MACE-MPA-0 (machine-learned potential) run on LuGaSb in Imma (remark: doubtful: it relaxed to a cell whose proportions differ from the given one's by over 8%) finished: softest optical mode frequency at q = 0 (negative if unstable) = -79.42 cm⁻¹
GFN1-xTB (tight binding) run on Ga3PAs2 in Cm, uniaxial strain ε = -2% along [010] finished: softest optical mode frequency at q = 0 (negative if unstable) = 53.47 cm⁻¹
PET-MAD-S 1.6 (machine-learned potential) run on Cu2ZnTiS4 in I-42m finished: softest optical mode frequency at q = 0 (negative if unstable) = 72.67 cm⁻¹
SevenNet-l3i5 (machine-learned potential) run on Ca2In3As3 in P4mm finished: softest optical mode frequency at q = 0 (negative if unstable) = 23.61 cm⁻¹